Simulation summary

crystal; case; functional; remark; quadrupole coupling C_Q of ¹⁷O [MHz]
InGaZnO4 (amorphous, low density, 4.75 g/cm³); "O atom (bonded to 1 In, 1 Ga and 2 Zn; 3.11 Å from the defect) at interstitial H (charge -1; as H on metal; nearest metals Zn at 1.6 Å, In at 2.1 Å, Zn at 2.1 Å, Ga at 3.0 Å and In at 3.2 Å)"; HSE06 on r2SCAN geometries; "such values missed their lab check; a learned potential made the glass; usually not the lowest form at this charge"; -2.98